{"formula": "α-cristobalite SiO2(101) with 4.9 single silanols per nm²", "case": "band of the O-C stretch of CH3 bonded to O (mixed with the Si-O stretch of O bonded to C and Si; 3 modes per cell) at the reacting site after the step O-H* + Si(nPr)(OMe)3 → O-Si(OMe)3* + C3H8, 1.6 nm² cell", "xc": "r2SCAN+rVV10", "remark": "not checked against measurements; the product may have lower forms", "IR intensity per cell from the dynamic dipole normal to the surface [km/mol]": 210}